DFT results

Q: What does DFT-LDA give for O4 Sc2 Zn1 [R3m, #160]?
A: The calculated band gap is 2.69 eV.